DFT results

cubic Sr₂TiGeO₆ [Fm-3m] / G0W0@r²SCAN / calculated band gap by G0W0 to which the spectrum is moved: 4.84 eV / calculated band gap by G0W0: 4.84 eV
monoclinic BaAs₂ [P2₁/c] / DFT-HSE06 / calculated band gap: 0.91 eV
orthorhombic NaSi₂N₃ [Cmc2₁] / DFT-r2SCAN / energy of formation: -1.22 eV per atom
tetragonal BaS₂ [I4/mcm] / r²SCAN+rVV10 with independent particles and HSE06's gap, at 589 nm / birefringence at 589 nm, if that lies below the direct gap: 0.197 / refractive index at 589 nm, if that lies below the direct gap: 2.34
hexagonal Mg₆AuSb₂ [P6₃/mcm] / DFT-r2SCAN / volume: 23.4 Å³ per atom
monoclinic Ge₂ICl₃ [Pm] / r²SCAN+rVV10 with independent particles and HSE06's gap, where absorption reaches 1 per μm / photon energy at which absorption reaches 1 per μm: 3.34 eV
triclinic La₆BiO₆(SeO₃)₂(OH)Se₂ [P1] / DFT-r2SCAN / density: 5.95 g/cm³ / cohesive energy: 5.57 eV/atom
BaIr2 [Fd-3m] / DFT-r2SCAN / energy of formation: -0.12 eV per atom
Ca3Pd2Zn4Ga5 [Immm] / PBEsol, Reuss's bound at 300 K / Reuss bulk modulus at 300 K by PBEsol: 65.6 GPa
orthorhombic Pd₂PtAg [Cmmm] / isotropic Eliashberg theory in PBEsol / superconducting temperature by isotropic Eliashberg theory: 0.0 K
(110) antiperovskite Nd₃InC surface / DFT-r2SCAN / work function: 2.22 eV
tetragonal NdRu₂Ir₂B₄ [P-4] / r²SCAN+rVV10, from the Fermi surface / mean plasma frequency: 2.60 eV
Li2GeF6 [Fm-3m] / HSE06, of the electrons alone, at long wavelengths / birefringence: 0.000 / refractive index: 1.380
hexagonal V₃IrB₄ [P-6m2] / DFT-r2SCAN / density: 8.62 g/cm³ / energy above competing phases: 98 meV/atom / cohesive energy: 6.44 eV/atom / states at Fermi level: 0.43 per eV per atom
monoclinic KVMo₂O₉ [Cm] / DFT-r2SCAN / volume: 14.0 Å³ per atom
YCuAsI [P-3m1] / DFT-r2SCAN / density: 5.63 g/cm³ / energy above competing phases: 21 meV/atom / cohesive energy: 4.18 eV/atom
hexagonal LaB₂N₃ [P6₃/mcm] / DFT-r2SCAN / energy of formation: -1.46 eV per atom
TaPd2 [Immm] / DFT-r2SCAN / density: 14.03 g/cm³ / energy above competing phases: -11 meV/atom / cohesive energy: 5.84 eV/atom / states at Fermi level: 0.57 per eV per atom
orthorhombic LaSi [Cmcm] / DFT-PBEsol / resistivity at 300 K: 40.3 μΩ cm [observed: LaSi (Pnma): resistivity = 340 μΩ cm (293 K)]
trigonal Sr₃ZnTa₂O₉ [P-3m1] / DFT-r2SCAN / energy of formation: -3.10 eV per atom
trigonal Cs₂LiCoBr₆ [P-3m1] / r²SCAN+rVV10 / density: 4.56 g/cm³ / energy above competing phases: -4 meV/atom / cohesive energy: 3.11 eV/atom
orthorhombic LiSrAs [Pnma] / DD-RSH-CAM with spin-orbit coupling / calculated excess of the least direct gap over the band gap by DD-RSH-CAM: 0.00 eV
ZrTaTe6 [P21/m] / r²SCAN+rVV10 / volume: 28.3 Å³ per atom
K2P2S6 [Immm] / r²SCAN+rVV10 with independent particles and HSE06's gap, at long wavelengths / long-wave birefringence by independent particles: 0.208 / long-wave refractive index by independent particles: 2.11